{"compound": "Cu(100), with half a layer of Cl in fourfold hollows (c(2×2))", "system": "reaction SiMe3(NMe2) → C5H14NSi* + H* (by C-H scission, with the H going to the surface's Cl; SiMe3(NMe2) = (dimethylamino)trimethylsilane), 1.01 nm² of surface per supercell", "method": "r2SCAN+rVV10", "transition-state Bader charge of the reacting Cu atom [e]": 0.16, "transition-state Bader charge of the reacting Cl atom [e]": -0.39, "transition-state Bader charge of the reacting C atom [e]": 0.44, "transition-state Bader charge of the reacting H atom [e]": 0.31}